| compound | symmetry | system | functional | remark | conduction-band effective mass [mₑ] | measured |
|---|---|---|---|---|---|---|
| SnSi$_6$C$_7$ | R3m | +3% biaxial strain in (0001), no Poisson relaxation | r2SCAN | - | 0.39 | - |
| Li$_2$KBN$_2$ | I4/mmm | - | LDA | - | 0.51 | - |
| rutile titania | - | - | PBEsol+U | doubtful | 0.90 | TiO2 (anatase, I41/amd): electron mass = 1 m_e (approximate) |
| Ta$_2$AgLaO$_7$ | I$\bar{4}$m2 | -3% [110] uniaxial strain, lateral dimensions fixed | optB88-vdW | - | 0.51 | - |
| Cd$_7$MgS$_6$Se$_2$ | P3m1 | - | LDA | - | 0.09 | - |
| Pt$_2$TiS$_2$Se$_4$ | - | two-dimensional (2D) nanosheet, uniaxial Δa/a$_0$ = -2%, with a the shortest lattice vector | GFN1-xTB (tight binding) | doubtful | 6.90 | - |
| HgCd$_2$MgS$_4$ | P3m1 | - | PBEsol | - | 0.11 | - |
| sodium orthoantimonate | P$\bar{4}$3n | under biaxial strain of -1% in the (111) plane | r2SCAN | - | 0.43 | - |
| Ge$_2$Y$_2$Te$_5$ | P$\bar{3}$m1 | uniaxial strain ε = -1.5% along [1$\bar{1}$00] | rev-vdW-DF2 | - | 0.25 | - |
| TiZr$_2$HfO$_8$ | I$\bar{4}$2m | uniaxial strain ε = +1.5% along [110] | r2SCAN | doubtful | 2.88 | - |
| MoWSe$_2$Te$_2$ | P3m1 | -1.5% biaxial strain in (0001), no Poisson relaxation | optB88-vdW | doubtful: the k-points may have missed a band edge, or a crossing of bands | 0.56 | - |
| Ca2AlTaO6 | I4/m | - | RPBE | - | 1.26 | - |
| ScAlN2 | P3m1 | -3.6% uniaxial strain along [11-20] | PBEsol | doubtful | 0.81 | - |
| Sc2InN3 | P-3m1 | - | TPSS | - | 0.51 | - |
| open-framework silicon (Si24) | Cmcm | - | PBE | - | 0.30 | Si (phase not stated): electron mass = 0.19 m_e (light electrons (smaller of two masses)) |
| TiSiO4 | Cmmm | +0.5% biaxial strain in the (001) plane | PBE | - | 0.82 | - |
| H$_4$MnO$_2$BrCl | Cm | uniaxial strain ε = +0.5% along [010] | PBE | doubtful | 2.57 | - |
| MoWPb$_2$O$_8$ | I$\bar{4}$ | under biaxial strain of +1.5% in the (100) plane | optB88-vdW | doubtful | 1.15 | - |
| SnGe$_5$N$_8$ | R$\bar{3}$m | under biaxial strain of -0.8% in the (11$\bar{2}$0) plane | PBEsol | - | 0.20 | - |
| AlInCu$_2$S$_4$ | P$\bar{3}$m1 | - | PBEsol | - | 0.23 | - |
| calcium iodide | Pnnm | - | PBEsol+D3(BJ) | - | 0.61 | - |
| CdPbS$_2$ | P3m1 | P = 2 GPa | r2SCAN | - | 0.41 | - |
| AlNO$_4$ | P3$_2$21 | - | PBE+D3(BJ) | - | 0.56 | - |
| ZrLi$_2$TeO$_6$ | R3 | under biaxial strain of -1.6% in the (0001) plane | r²SCAN+D3(BJ)-ATM+SOC | - | 0.80 | - |
| ZrHfPb$_2$O$_6$ | Fm$\bar{3}$m | - | SCAN | - | 0.28 | - |
| In$_4$TeSe$_2$S | P3m1 | - | PBE+D3 | doubtful: the gap is so narrow that the bands may be inverted | 0.06 | - |
| ordered InGa0.5Al0.5O3 | Cm | under +6.75% shear between [100] and [010] | PBEsol | - | 0.21 | - |
| AlGaAsP | Pmm2 | +2.4% biaxial strain in the (010) plane | r²SCAN+rVV10 | - | 0.34 | - |
| AlInP$_2$ | P3m1 | uniaxial strain ε = +1% along [1$\bar{1}$00] | LDA | - | 0.37 | - |
| Mg$_2$LiNaF$_6$ | Amm2 | P = 2.5 GPa | PBEsol | - | 0.57 | - |
| GaAlP$_2$S$_8$ | C2 | - | LDA | - | 0.73 | - |
| mullite-type Al$_4$Bi$_2$O$_9$ | - | under biaxial strain of -1.5% in the (001) plane | PBEsol | - | 0.56 | - |